1. CCCCC adsorbed on Ni-terminated δ-Ni2Si(100) (axes b < a < c): rev-vdW-DF2 net adsorbate charge (Bader partitioning of the electron density) -2.09 e, adsorbate-induced work function change, one adsorbate per 1.05 nm² 0.15 eV, highest harmonic vibrational frequency of the adsorbate 1778 cm-1
2. CHCHNH on the Ni/Si-terminated NiSi(010) surface (b < a < c setting): rev-vdW-DF2 net adsorbate charge (Bader partitioning of the electron density) -1.31 e, adsorbate-induced work function change, one adsorbate per 1.16 nm² -0.65 eV, highest harmonic vibrational frequency of the adsorbate 3438 cm-1
3. Ti(CH3NCH2)(N(CH3)2)2Cp adsorbed on Al-terminated Al3Ti(110): rev-vdW-DF2 net adsorbate charge (Bader partitioning of the electron density) -1.71 e, adsorbate-induced work function change, one adsorbate per 1.87 nm² -0.87 eV, highest harmonic vibrational frequency of the adsorbate 3172 cm-1
4. SF6 adsorbed on amorphous SiO2 with 4.1 Si-CH3 per nm², coverage 0.69 per nm², intact: r2SCAN+rVV10 (remark: one small patch, and a learned potential made the glass) Bader net charge on the adsorbed molecule or its fragments -0.03 e, VL shift upon adsorption 0.02 eV
5. AlEt3 adsorbed on Si(100)-(2×1), with one Cl on each dimer atom, coverage 0.85 per nm², intact: r2SCAN+rVV10 (remark: at best metastable, as a reacted form is lower in r2SCAN+rVV10) Bader net charge on the adsorbed molecule or its fragments 0.01 e, VL shift upon adsorption 0.17 eV
6. MeOH adsorbed on a free monolayer of MoS2, with one top S in 16 missing, coverage 0.72 per nm², intact: r2SCAN+rVV10 Bader net charge on the adsorbed molecule or its fragments -0.01 e, VL shift upon adsorption -0.25 eV
7. C2* on O-precovered Ru(10-15), 14.8 O nm⁻², cell cross-section 1.35 nm^2: rev-vdW-DF2 (remark: the layer rearranges into a higher form than its reference, and a lower one may exist; the search may have missed a lower arrangement of the layer) net adsorbate charge (Bader partitioning of the electron density) -0.70 e, Δφ on adsorption 0.01 eV, highest harmonic vibrational frequency of the adsorbate 1413 cm-1
8. NH3 adsorption on AlN(10-10) bearing Al–OH and N–H terminations, one per top atom, molecular adsorption, coverage 1.08 nm⁻²: r2SCAN+rVV10 (remark: the surface is metastable, as it has a lower form) Bader net charge on the adsorbed molecule or its fragments 0.02 e, VL shift upon adsorption -0.26 eV
9. ZnO adsorbed on Mo(110): rev-vdW-DF2 (remark: some starts fell apart, so it may be short-lived) net adsorbate charge (Bader partitioning of the electron density) -0.70 e, adsorbate-induced work function change, one adsorbate per 1.12 nm² -0.07 eV, highest harmonic vibrational frequency of the adsorbate 675 cm-1
10. RhO adsorbed on Rh(111): rev-vdW-DF2 net adsorbate charge (Bader partitioning of the electron density) -0.46 e, adsorbate-induced work function change, one adsorbate per 1.01 nm² -0.33 eV, highest harmonic vibrational frequency of the adsorbate 457 cm-1
11. SiBr2Cl adsorbed on Si-terminated Mo5Si3(110): rev-vdW-DF2 net adsorbate charge (Bader partitioning of the electron density) -0.41 e, adsorbate-induced work function change, one adsorbate per 1.01 nm² 0.33 eV, highest harmonic vibrational frequency of the adsorbate 404 cm-1
12. Ta(NH2)(HI)I4 on N-terminated ε-TaN(10-11): rev-vdW-DF2 (remark: some starts fell apart, so it may be short-lived) net adsorbate charge (Bader partitioning of the electron density) -0.95 e, adsorbate-induced work function change, one adsorbate per 1.12 nm² 0.03 eV, highest harmonic vibrational frequency of the adsorbate 3301 cm-1